β-Ga$_2$O$_3$, bromine replacing oxygen (Br$_{O}$), in its lowest form at each charge by DD-r2SCAN (remark: not checked against measurements) -> P$_{min}$ (q = +1, E$_F$ at VBM), lowest principal value of the elastic dipole tensor P$_{ij}$ (P > 0 for expansion) 13.6 eV, intermediate principal value of the force dipole tensor (elastic dipole, positive for dilation of the crystal) in the +1 charge state, E$_F$ at the valence band top 15.0 eV, largest principal value of the elastic dipole tensor in charge state +1 with the Fermi level at the VBM (positive for lattice expansion) 22.0 eV